Computed values

| formula | symmetry | case | theory | remark | result |
|---|---|---|---|---|---|
| bromellite (beryllium monoxide) | - | W_{Be} | r2SCAN | the spin is unsure | no. of unpaired electrons for defect charge -3 1; on-site magnetic moment of W in the +3 charge state, integrated over the PAW sphere 0.82 μB; on-site magnetic moment of W in the +2 charge state, integrated over the PAW sphere 1.66 μB; on-site magnetic moment of W in the -1 charge state, integrated over the PAW sphere 0.74 μB; on-site magnetic moment of W in the -3 charge state, integrated over the PAW sphere 0.58 μB |
| zirconium(IV) oxide | P42/nmc | mode I cleavage on (100), tetragonal polymorph, symmetric Zr+O termination, cut at an interlayer spacing of 1.80 Å | r2SCAN+rVV10 on r2SCAN geometries | not checked against measurements; may depend on the slab's thickness | relaxed cleavage energy (sum over both faces, 1×1 cell) 3.36 J/m2 |
| C14 YOs2 | P63/mmc | - | r2SCAN | not checked against measurements; the lattice has imaginary phonons at 295 K in one or more functionals | open Fermi surface sheets as a percentage of total Fermi surface area 98 %; closed hole pockets, proportion of FS area 2 % |
| gaseous Li(C17H35N4) (C17H35N4 has SMILES CCN(CC)CCN=C(C)C=C(C)[N-]CCN(CC)CC) | - | from the P-1 structure with 4 formula units per primitive unit cell | rev-vdW-DF2 | - | molecular dipole moment 4.10 D; mean Li-N bond length 2.050 Å |
| beta-trisilicon tetranitride | - | Os_{Si}, charge +1, spin 1/2, about Cs symmetry, nucleus: Os with 4 N at 1.84 to 1.96 Å, part of the defect and with the most spin | HSE06 | - | net spin within the atom's Voronoi cell 0.571 electrons; site-projected net spin of s character (PAW sphere) 0.029 electrons; spin-up minus spin-down p occupation in the atom's PAW sphere 0.004 electrons; d-projected spin magnetization within the atom's PAW sphere 0.560 electrons; f-orbital spin population in the atom's PAW sphere -0.002 electrons |
| IrAl | Pm-3m | Hf migration by the vacancy mechanism, starting from Hf on Ir's site and a vacancy of Ir, whose lowest pair has Hf moved to Al's site | optB86b-vdW on r2SCAN geometries | not checked against measurements; may not be converged with the cell's size; the host rearranges differently round the pair and the lone vacancy | vacancy–solute binding energy, positive for attraction 0.36 eV |
| substitutional Ru on the Mo site with an adjacent H adatom in freestanding single-layer 2H-MoS2 | - | - | HSE06 | such sites, shapes and spins missed their lab check | net magnetic moment from spin at q = 0 1 μB; distance from Ru to the nearest S atom, charge state q = 0 2.28 Å; Q_B(Ru) at q = 0 0.51 e; distance from H to the nearest S atom, charge state q = 0 1.36 Å; z(H) − z(outer atomic plane), charge state q = 0 1.10 Å; Q_B(H) at q = 0 -0.01 e |
| cubic diamond (carbon) | - | Sn_{C}-Mg_{C}, charge +2, spin 1, about C3v symmetry, nucleus: C with 3 C at 1.49 to 1.62 Å, 1 Mg at 1.87 Å and 1 Sn at 2.29 Å, 3.1 Å from the atom with the most spin, mean of 3 alike | HSE06 | probably depends on the cell's size | principal ¹³C hyperfine coupling constant of smallest magnitude 10.8 MHz; intermediate-magnitude principal value of the ¹³C hyperfine tensor 10.9 MHz; principal ¹³C hyperfine coupling constant of largest magnitude 41.3 MHz; core-polarization contribution to the ¹³C isotropic hyperfine coupling constant -12.0 MHz |
| fully NH-covered TiN(111), with NH on the N sites that continue the bulk lattice | - | Si atom (in Cl3Si; bonded to 3 Cl, and to N of the surface) of the adsorbed product of the step N-H* + SiCl4 → N-SiCl3* + HCl, coverage = 1.08/nm2 | r2SCAN+rVV10 | an idealized termination; the product may have lower forms | bond length d(Si-Cl) 2.08 Å; silicon–nitrogen bond distance to the surface 1.66 Å; vertical position with respect to the top non-H surface atom prior to adsorption 1.8 Å |
| rutile titanium(IV) oxide | - | Fe_{Ti} | DD-RSH-CAM | a further charge may be stable; this method missed its lab check | highest stable defect charge state 3 e; lowest stable charge state -2 e |
| reaction Ni(CH3N(CH3)CH2C(CH3)O)(dmap)* → Ni(dmap)* + CH3N(CH3)CH2C(CH3)O* on Ni(111) | - | dmap: 1-dimethylamino-2-propoxide | rev-vdW-DF2 | this method missed its lab check; no saddle was found on the path | proposed-path barrier height above the adsorbed initial state 0.61 eV |
| adsorbate-free W(110) | - | Pt atom (bonded to 4 C, and to 4 W of the surface) of intact adsorbed Pt(MeCp)Me3, coverage = 0.88/nm2 | r2SCAN on r2SCAN+rVV10 geometries | partly dissociated, with a bond stretched by over 18%; at best metastable, as a reacted form is lower | Bader effective charge of platinum in the ground state -0.12 e; Bader charge on Pt in the core-hole state, including the charge of the hole -0.18 e; extra electrons in the adsorbate's Bader volumes with the core hole relative to the ground state (overestimate of charge transfer) 0.91 |
| monoclinic hafnium(IV) oxide | P21/c | Ta_{Hf}-Ba_{Hf}, charge 0, spin 1/2, about C1 symmetry, nucleus: O with 3 Hf at 2.05 to 2.12 Å, 2.67 Å from the atom with the most spin | r2SCAN on HSE06 geometries | this charge is never the stable one; in a test radical the isotropic part was over 25% off the all-electron value | Fermi contact hyperfine coupling a_iso of ¹⁷O -7.54 MHz; anisotropic ¹⁷O hyperfine coupling constant b (A∥ = a + 2b) -4.78 MHz |
| the reaction CH4* → CH3* + H* on Ir(100) | - | - | optB88-vdW//rev-vdW-DF2 | the same calculation in rev-vdW-DF2 missed its lab check | activation energy from the adsorbed reactant 0.46 eV; E_TS relative to the gas-phase reactant 0.27 eV |
| encounter complex of RhCl3 and SiHCl3 en route to the oxidative-addition product RhH(SiCl3)Cl3 in the gas phase | - | spin multiplicity 1 | ωB97M-V//ωB97X-D3(BJ) | not checked against measurements; a ground state's spin is unsure | enthalpy minus the summed enthalpies of the isolated reactants, all at 298 K -60.8 kJ mol⁻¹ |
| CuAl2 | I4/mcm | free-standing 0.8 nm thick (100) film, 8 atomic layers, both faces Al-terminated and cut 1.09 Å above the next Al layer, with 3.5 Cl atoms/nm² adsorbed in an ordered layer on the top face, 300 K, current along [001] | RPBE on rescaled r2SCAN geometries | not checked against measurements | ballistic conductance per unit width G/W 8.39 G₀/nm; ballistic conductance normalised to cross-sectional area 0.797 ×10¹⁵ S/m²; Sharvin conductance per unit area relative to the bulk value 0.706; conductivity normalised by its bulk value at the same constant τ 0.571; ballistic conductance relative to the clean film along the same crystal direction 0.954 |